{"compound": "ScPb2TaO6", "space_group": "Amm2", "system": "+3.6% biaxial strain in the (010) plane", "method": "PBEsol", "softest optical mode frequency at q = 0 (negative if unstable) [1/cm]": 46.86}
{"compound": "tetragonal Cu2CN2", "space_group": "I4/mmm", "system": "-1.5% biaxial strain in the (100) plane", "method": "r2SCAN", "softest optical mode frequency at q = 0 (negative if unstable) [1/cm]": 61.39}
{"compound": "cubic strontium stannate", "space_group": "Pm-3m", "system": "at 20 GPa", "method": "PBEsol", "softest optical mode frequency at q = 0 (negative if unstable) [1/cm]": 119.5}
{"compound": "Ba2ZrSnO6", "space_group": "P4/mmm", "method": "rigid-ion Morse (force field)", "softest optical mode frequency at q = 0 (negative if unstable) [1/cm]": 97.11}
{"compound": "rhombohedral indium aluminum oxide (In3AlO6)", "space_group": "R3", "method": "SevenNet-l3i5+D3(BJ) (machine-learned potential)", "softest optical mode frequency at q = 0 (negative if unstable) [1/cm]": 132.4}
{"compound": "tetragonal zirconium dihydride", "method": "PBE", "softest optical mode frequency at q = 0 (negative if unstable) [1/cm]": 1015}
{"compound": "Li2SnN2", "space_group": "P-3m1", "system": "+3.38% shear strain between [0001] and [1-100]", "method": "PBEsol", "softest optical mode frequency at q = 0 (negative if unstable) [1/cm]": 244.9}
{"compound": "trigonal TiAsCl", "space_group": "P3m1", "system": "+3% biaxial strain in the (0001) plane, other dimensions held", "method": "PBE+D3(BJ)", "softest optical mode frequency at q = 0 (negative if unstable) [1/cm]": 130.2}
{"compound": "cubic SnZrCaPbO6", "space_group": "F-43m", "method": "MACE-MPA-0 (machine-learned potential)", "softest optical mode frequency at q = 0 (negative if unstable) [1/cm]": -203.6}
{"compound": "trigonal Pt2Al3 intermetallic", "space_group": "P-3m1", "method": "r2SCAN", "softest optical mode frequency at q = 0 (negative if unstable) [1/cm]": 112.3}
{"compound": "hexagonal indium scandium oxide (InScO3)", "space_group": "P6_3/mmc", "system": "on the lattice of InGaO3", "method": "PBEsol", "softest optical mode frequency at q = 0 (negative if unstable) [1/cm]": 68.05}
{"compound": "orthorhombic TaCoAl intermetallic", "space_group": "Cmmm", "method": "MACE-MPA-0 (machine-learned potential)", "softest optical mode frequency at q = 0 (negative if unstable) [1/cm]": 84.93}
{"compound": "cubic AgCu2In intermetallic", "space_group": "F-43m", "method": "PBEsol", "softest optical mode frequency at q = 0 (negative if unstable) [1/cm]": 115.8}
{"compound": "tungsten disulfide", "system": "2D sheet", "method": "PBE", "softest optical mode frequency at q = 0 (negative if unstable) [1/cm]": 287.1}
{"compound": "hexagonal-diamond Ge", "space_group": "P63/mmc", "method": "r2SCAN", "softest optical mode frequency at q = 0 (negative if unstable) [1/cm]": 57.45}
{"compound": "rhombohedral Cd2PI", "space_group": "R3m", "method": "PET-OMat-S+D3(BJ) (machine-learned potential)", "softest optical mode frequency at q = 0 (negative if unstable) [1/cm]": 38.26}